r2SCAN ΔSCF run on amorphous In-Zn mixed oxide with a molar In-to-Zn ratio of 1:1, In atom (neighbours O at 2.07, 2.07, 2.07 and 2.13 Å; nearest metal Zn at 3.22 Å; 2.13 Å from the defect) at an O vacancy (charge +2; the missing O was bonded to 2 In and 2 Zn; nearest metals In at 2.1 Å, In at 2.2 Å, Zn at 2.4 Å, Zn at 2.7 Å and Zn at 3.3 Å) (remark: not checked against measurements; a learned potential made the glass; without the cell's charged background, about 0.2 eV higher per unit of positive charge) finished: core-level In 3d binding-energy shift (relative to its element's mean in the defect-free film) = 0.25 eV
DFT-r2SCAN run on amorphous Ga2O3, O atom (bonded to 3 Ga; 3.44 Å from the defect) at interstitial H (charge -1; as H on metal; nearest metals Ga at 1.5 Å, Ga at 2.5 Å, Ga at 2.8 Å, Ga at 3.0 Å and Ga at 3.2 Å) (remark: not checked against measurements; a learned potential made the glass; usually not the lowest form at this charge; includes a lasting rearrangement of the glass; without the cell's charged background, about 0.2 eV higher per unit of positive charge; with the core hole its sign may differ) finished: initial-state O 1s binding-energy shift (relative to its element's mean in the defect-free film) = -0.19 eV, initial-state O 1s binding-energy shift (relative to the same atom without the defect) = -0.11 eV